DFT results

With harmonic transition-state theory on optB88-vdW//rev-vdW-DF2, we obtain for the reaction HI* → H* + I* on Rh(111) precovered with 1.9 (MeCp) per nm² (lateral cell area: 1.57 nm²) (remark: the same calculation in rev-vdW-DF2 missed its lab check on clean surfaces' barriers; any barrier to entering the layer is left out; the saddle is mainly another motion than the bond's breaking) a log10 of the reaction probability per collision from the gas (300 °C, if the layer doesn't block it) of 0.0. With PBEsol on HSE06 geometries, we obtain for the Fe_Ga-N_i complex in hexagonal gallium mononitride (charge 0, spin 2, about Cs symmetry, nucleus: Ga with 4 N at 1.86 to 1.92 Å, 3.49 Å from the atom with the most spin) (remark: the isotropic part lacks core polarization) an isotropic ⁶⁹Ga hyperfine coupling a of -10.9 MHz and an axial ⁶⁹Ga hyperfine coupling b (A∥ = a + 2b) of -0.87 MHz. With r²SCAN+rVV10 on rescaled r²SCAN geometries, we obtain for one I atom captured by the Ti monovacancy in titanium trialuminide (I4/mmm) (I coordinated by 3 Ti and 9 Al, one Al displaced from its lattice site onto the Ti sublattice) (remark: not checked against measurements; the lowest interstitial has a host atom off its site, which may take a high barrier to reach; a lower, broken-up form of the interstitial isn't counted) a binding energy of interstitial I to the vacancy (positive if they attract, without zero-point energy) of 3.23 eV and a binding energy of interstitial I to the vacancy (positive if they attract, with zero-point energy from r2SCAN) of 3.23 eV. With DFT-PBEsol, we obtain for P substituting for Si at the coincidence interface of C54 TiSi2(001) with N-terminated TiN(111) (solute coverage of one atom per 1.38 nm², surface unit cells matched 7:19, relative rotation 4.2°, -3.1% and -3.6% strain on TiN, a < b < c setting) (remark: the same calculation in r2SCAN missed its lab check; an idealized interface, with no sites tried inside the TiN; may depend strongly on the coverage; the conductor would break within itself first; the fracture surfaces are metastable) a Rice-Wang change in the work of separation per solute atom (negative if embrittling) (solute on the TiSi2 fracture surface) of -1.14 eV. Calculations on Al(N(CH3)2)2(Me-amd) adsorbed on Al/Ru-terminated RuAl(110) (Me-amd: N,N'-dimethylacetamidinate) with rev-vdW-DF2 (remark: this method missed its lab check on binding energies) yield a harmonic free energy of adsorption at 10 Pa (200 °C) of -0.85 eV, a harmonic free energy of adsorption at 10 Pa (300 °C) of -0.46 eV and a harmonic free energy of adsorption at 10 Pa (400 °C) of -0.08 eV. With HISS, we obtain for H interstitial in an amorphous In-W mixed oxide (In:W = 14:1 by moles of metal) (number of atoms: 156, sample index: 2, Fermi level: CBM, reference: ½H2) (remark: a learned potential made the glass; not checked against measurements) a formation energy at the most stable site (charge +1) of -0.81 eV and a formation energy at the most stable site (charge -1, counting only the hydride at -1) of 0.17 eV. Calculations on a B atom (in B2H5; bonded to 3 H and B, and to N of the surface; B-B 1.85 Å, B-surface N 1.54 Å) of reacted B2H6 (split into B2H5 (on N and Si) and H (on Si)) on adsorbate-free β-Si3N4(0001) (coverage = 0.67/nm2) with r²SCAN ΔSCF on r²SCAN+rVV10 geometries (remark: its lab check passed, but had no case like this; the surface is metastable, as it has a lower form; other products may be lower) yield a core-level B 1s binding energy (from the vacuum level of the adsorbate-free surface, calibrated to one measured line) of 196.60 eV. With r²SCAN+rVV10, we obtain for the band of the Si-O stretch of OH bonded to Si (mixed with the motion of the slab's own bonds; bend of OH bonded to Si; 7 modes per cell) at the reacting site before the step Hf-O-H* + HfCl4 → Hf-O-HfCl3* + HCl (earlier: HfCl4 binds at O-H and loses Cl as HCl, then H2O replaces the grafted group's Cl with OH, releasing HCl (three times)) on (101)-oriented alpha-cristobalite SiO2 with 4.9 Q3 Si-OH surface sites per nm² (A_cell = 1.6 nm²) (remark: not checked against measurements) an infrared intensity (per cell, field normal to the surface) of 430 km/mol. With r²SCAN+rVV10, we obtain for the etch step Cl(g) → Cl (on its neighbour Si), with the surface's C-Si (the named bond) parted (the first reaction of Cl• near the C-Si dimer bond of (*Si)2(*SiCl)CCl; C in place of the reacting Si atom) on Si(100)-(2×1), with one Cl on each dimer atom (1.18 nm² cell) (remark: not checked against measurements; without the halogen atom's spin-orbit coupling) an adsorption energy before reaction (negative if bound) of -0.30 eV. With r²SCAN+rVV10//rev-vdW-DF2, we obtain for the reaction Ni(PF3)* → Ni* + PF3* on Ni-terminated δ-Ni2Si(100) (axes b < a < c) precovered with 8.6 SiCl per nm² (lateral cell area: 1.05 nm²) (remark: the same calculation in rev-vdW-DF2 missed its lab check on clean surfaces' barriers; the layer has a lower arrangement that the search missed; the layer rearranges into a higher form than its reference, and a lower one may exist; it binds differently on the clean surface; the clean surface's value is doubtful) an energy of the transition state less that on the clean surface, both relative to the gas of 1.30 eV. Calculations on Ru diffusion along the coincidence interface of Rh(111) with N-terminated TiN(111) (matched at 16:13 surface cells, rotated by 13.9°, TiN strained by -0.4% and -0.4%) with RPBE (remark: the same calculation in r2SCAN missed its lab check; an idealized interface; not relaxed in its magnetic state) yield an activation energy in the easiest direction minus the bulk's of -1.58 eV and an activation energy in the easiest direction minus the bulk's, plus the segregation energy of -1.67 eV. Calculations on NH4⁺-assisted cleavage by F⁻ of the Ge–Si bond in a GeH(SiH3)2-SiH3 cluster representing SiGe in water (3 additional explicit water molecules, 1 M preassociated etchant, direct pathway without adduct formation) with LC-ωPBE-D3(BJ)/SMD//B3LYP-D4 (remark: this method missed its lab check; ωB97M-V's barriers for Ge and SiGe are far above those from measured etch rates) yield a Gibbs energy barrier at 25 °C (largest rise from the reactants or any minimum reached first) of 191.8 kJ/mol and a log10 of the Eyring rate per bond in s⁻¹ (25 °C, 1 mol/L of preassociated etchant) of -20.8. With hybrid DFT (HSE06), we obtain for the Nb_Zr-H_i complex in m-zirconium(IV) oxide (charge -1, spin 1/2, about C1 symmetry, nucleus: O with 3 Zr at 2.15 to 2.20 Å, 1 H at 2.26 Å and 1 Nb at 2.26 Å, 2.26 Å from the atom with the most spin) an isotropic ¹⁷O hyperfine coupling a of 2.34 MHz, an axial ¹⁷O hyperfine coupling b (A∥ = a + 2b) of -2.12 MHz, a net spin on the atom (in its Voronoi cell) of 0.015 electrons and a net p spin on the atom (in its PAW sphere) of -0.001 electrons. With HSE06 ΔSCF on r²SCAN+rVV10 geometries, we obtain for a surface Ga atom (bonded to 3 O, and to Cl of the adsorbate; level with the adsorbate-free surface's top heavy atom) beside reacted BCl3 (split into BCl2 (on Ga and O) and Cl (on Ga)) on adsorbate-free β-Ga2O3(010) (coverage = 0.73/nm2) (remark: its lab check passed, but had no case like this; the surface is metastable, as it has a lower form; its calibration, in a metal, may not carry over; other products may be lower) a core-level Ga 2p3/2 binding energy (from the vacuum level of the adsorbate-free surface, calibrated to one measured line) of 1124.30 eV. With hybrid DFT (HSE06), we obtain for interstitial Ta in Zn4SeS3 (P-43m) (an ordered alloy) (remark: a lower state may be missing; this method missed its lab check on levels) an emission width at 300 K (hole capture at charge +1) of 0.50 eV. Calculations on P42/nmc-phase ZrO2 whose cation sites are 6.25% Ta and whose anion sites are 3.12% N (zero pressure, one Zr30Ta2O62N2 SQS) with DFT-PBEsol (remark: the same calculation in r2SCAN+rVV10 missed its lab check) yield an energy relative to the polar Pca21 phase of 30.2 meV per formula unit. With r²SCAN+rVV10 on r²SCAN geometries, we obtain for the recoil ejection of Br from the surface of initially bare amorphous HfO2, then modified (O replaced by 2 Br: 0.8 per nm²) (kick along the outward normal to the Br atom, which has 2 Br-Hf bonds to the surface and lies 0.40 Å below the highest atom, 1.19 nm² cell at 0 K) (remark: not checked against measurements; a learned potential made the glass) a frozen-atom removal energy (to take neutral Br far away with every atom frozen) of 5.40 eV. Calculations on CH3CH(CH3)OH(ad) → CH3C(CH3)OH(ad) + H(ad) on Mo(110) with toluene precoverage 1.1 nm⁻² (lateral cell area: 1.75 nm²) with optB88-vdW//rev-vdW-DF2 (remark: the same calculation in rev-vdW-DF2 missed its lab check on clean surfaces' barriers; any barrier to entering the layer is left out) yield an energy of the transition state relative to the gas-phase reactant of -0.05 eV. Calculations on CHCNH* → CHCN* + H* on Al/Cu-terminated η2-CuAl(001) (axes b < c < a) with RPBE//rev-vdW-DF2 yield an activation barrier from the adsorbed reactant of 0.87 eV. Calculations on the V_Ga-H_i complex in zinc-blende gallium(III) antimonide (most favourable atomic arrangement for each defect charge) with hybrid DFT (HSE06) (remark: not checked against measurements) yield a change in formation energy at a hydrostatic volume change of -1.5% (charge -1, Fermi level at the valence band top) of -68 meV, a change in formation energy at a hydrostatic volume change of +1.5% (charge -1, Fermi level at the valence band top) of 51 meV, a change in formation energy at -2% biaxial strain in the (001) plane in the most favourable orientation (charge -1, Fermi level at the valence band top) of -297 meV, a change in formation energy at +2% biaxial strain in the (001) plane in the most favourable orientation (charge -1, Fermi level at the valence band top) of -136 meV, a change in formation energy at -1% strain under uniaxial stress along [110] in the most favourable orientation (charge -1, Fermi level at the valence band top) of -138 meV and a change in formation energy at +1% strain under uniaxial stress along [110] in the most favourable orientation (charge -1, Fermi level at the valence band top) of -40 meV. Calculations on W–N bond scission by HF(aq) in the WO2(OH)-NHWO2OH cluster model of an oxidized W nitride surface (explicit solvation by 3 further H2O, 1 mol dm⁻³ etchant, mechanism in which the metal first coordinates the new ligand) with r²SCAN-D4/SMD//B3LYP-D4 (remark: this method missed its lab check; the metal has fewer neighbors than in many solids, so may react far more easily than its film; the metal may hold too few waters; ωB97M-V's barriers on metals are below measured ones; forms with a further bridge, which can be much lower, were left out) yield a Gibbs energy barrier at 25 °C (largest rise from the reactants or any minimum reached first) of 10.0 kJ/mol and a log10 of the Eyring rate per bond in s⁻¹ (25 °C, 1 mol/L of etchant) of 11.0. Calculations on an In atom (bonded to 4 O at 2.03 to 2.11 Å and 1 F at 2.28 Å; bonded to the added F; 1.3 Å into the amorphous InGaZnO4 from the interface) at an O vacancy with added H and F (charge +2; 0.1 Å into the amorphous Al2O3 from the interface) in a stack of amorphous Al2O3 on amorphous InGaZnO4 with r²SCAN ΔSCF on HSE06 geometries (remark: atoms' shifts narrowly missed their lab check; one small model of the interface; includes a wider rearrangement of the stack) yield a core-level In 3d binding-energy shift (relative to the same atom without the defect) of 0.24 eV. Calculations on neutral Si–O bond hydrolysis in Si(OH)3–OSi(OH)3 (SiO2 cluster model) in water (in neat water with 6 additional explicit waters, associative route) with PBE0-D3(BJ)/SMD//B3LYP-D4 (remark: this method missed its lab check) yield a Gibbs energy of the reactant complex relative to the separated reactants (25 °C) of -20.7 kJ/mol, a Gibbs energy of the first intermediate relative to the separated reactants (adduct, 25 °C) of 37.8 kJ/mol, a Gibbs energy of the second intermediate relative to the separated reactants (adduct, 25 °C) of 59.6 kJ/mol, a Gibbs energy of the third intermediate relative to the separated reactants (adduct, 25 °C) of 58.0 kJ/mol and a Gibbs energy of the product complex relative to the separated reactants (25 °C) of 2.0 kJ/mol. With TASK on r²SCAN+rVV10 geometries, we obtain for 2H-MoS2 (space group P63/mmc) with Br replacing 2.08% of the S atoms (7.7×10²⁰ cm⁻³) (bulk van der Waals crystal, ordered neutral dopants, lattice fixed at undoped-host r2SCAN+rVV10 values, 3m site, without spin-orbit coupling) (remark: not checked against measurements; another form is close in energy, and other methods may prefer it; its carriers are neither clearly free nor bound) a shift of the valence band edge on doping (aligned at the host's cores) of -0.018 eV, a spectral weight kept by the valence band edge of 99 %, a share of the valence band edge on Br of 0.2 % and a spin splitting of the valence band edge (minority minus majority) of 0.032 eV.